First-principles data

γ-InSe (R3m) with Cd on 6.25% of the In sites (1.1×10²¹ cm⁻³), bulk layered crystal, periodic array of neutral dopants, site beside 3 Se and 1 In (in its layer's lower half, along z), at the undoped r2SCAN+rVV10 lattice, site symmetry 3m, no spin-orbit coupling | r2SCAN on r2SCAN+rVV10 geometries (remark: not checked against measurements; another form is close in energy, and other methods may prefer it) | share of the conduction band edge on Cd: 1.0 % | spin splitting of the conduction band edge (minority minus majority): 0.006 eV